DFT results

Crystal & Space group & Case & Method & Result \\
\hline
rhombohedral CuCo2AuO4 & R-3m & temperature: 300 & r2SCAN+U & lattice thermal conductivity along the c axis at 300 K (BTE, r2SCAN+U) 43.22 W/mK \\
rhombohedral Cu13Mg3Co4Pt3Rh3O26 & R3 & temperature: 300, grain: 50 & r2SCAN+U & lattice thermal conductivity along the c axis at 300 K (BTE, r2SCAN+U) 28.68 W/mK; ratio of polycrystalline (50 nm grains) to single-crystal lattice thermal conductivity at 300 K in r2SCAN+U 22 % \\